4H-SiC in P63mc, Ga on Si's site next to Si on C's site, 4H polytype, charge 0, spin 1/2, on the hexagonal site of Si and the quasi-cubic site of C, about Cs symmetry, nucleus: C with 4 Si at 1.87 to 1.89 Å, 3.1 Å from the atom with the most spin | HSE | isotropic ¹³C hyperfine coupling a 8.19 MHz | axial ¹³C hyperfine coupling b (A∥ = a + 2b) 2.82 MHz | net spin on the atom (in its Voronoi cell) 0.027 electrons | net s spin on the atom (in its PAW sphere) 0.002 electrons | net p spin on the atom (in its PAW sphere) 0.014 electrons